DFT results

At the r²SCAN+D3(BJ) level, Ga6Se5S (P3m1, No. 156) (at 3 gigapascals) (remark: without LO-TO splitting) shows a highest zone-center phonon of 343 cm-1.

According to r²SCAN, PtSr2O4 (Cmmm, No. 65) (fixed Ca2PtO4 cell) has a lowest optical phonon at the zone centre (negative if imaginary) of 52.62 cm⁻¹, a mean electronic relative permittivity of 4.160 and a long-wavelength refractive index (mean over directions) of 2.040.

According to r²SCAN, InLa2Ge (Amm2, No. 38) has a resistivity at 300 K of 116.3 μΩ cm.

At the EAM (force field) level, Ag3Co2 (R-3m, No. 166) shows a shear modulus (Hill average) of 49.20 GPa, a Young's modulus (Hill average) of 132.4 GPa, an elastic constant C11 of 224.2 GPa, an elastic constant C12 of 109.2 GPa, an elastic constant C13 of 95.46 GPa and an elastic constant C33 of 234.4 GPa.

At the PBEsol level, TlPdTiLi (F-43m, No. 216) shows a bulk modulus of 115 GPa.

According to rVV10+SOC, MgTlAsCl6 (P312) (on the lattice of MgTlSbCl6) (remark: doubtful: it relaxed to a cell whose proportions differ from the given one's by over 8%) has a lowest optical phonon at the zone centre (negative if imaginary) of 34.16 cm⁻¹.

According to r²SCAN, Ga2Al2AsSb3 (P3m1) (+2% biaxial strain in the (11-20) plane) has a lattice constant a of 4.314 Å, a lattice constant c of 14.35 Å, a density of 4.618 g/cm³, a mean distance to the nearest neighbour of 2.607 Å, a shortest distance from Al to its first shell of neighbours of 2.651 Å and a longest distance from Al to its first shell of neighbours of 2.720 Å.

At the HSE06 level, W3V (P4/mmm, No. 123) shows a lowest optical phonon at the zone centre (negative if imaginary) of 158.1 cm⁻¹.

According to PBEsol, AuPtBaGe2 (I-4m2, No. 119) (remark: without LO-TO splitting) has a highest zone-center phonon of 187 cm-1.

At the r²SCAN level, ZnCuSr2O4 (P4/mmm, No. 123) (+2% equibiaxial strain in (001)) shows a lattice constant a of 3.852 Å, a lattice constant c of 8.802 Å, a density of 4.681 g/cm³, a mean distance to the nearest neighbour of 2.021 Å, a shortest distance from Zn to its first shell of neighbours of 1.751 Å and a longest distance from Zn to its first shell of neighbours of 1.751 Å.

According to r²SCAN, BeZnSeTe (Pmm2) (+1.2% uniaxial strain along [001]) has an energy relative to the unstrained cell of 0.661 meV/atom and a uniaxial stress, positive in tension of 0.813 GPa.

At the r²SCAN+rVV10 level, CuCrTe4 (P2/m, No. 10) shows a density of states within about 0.2 eV of the Fermi level of 0.303 states/eV per atom, a spin polarisation near the Fermi level of -20.31 % and a largest spin moment on one atom of 3.131 μB.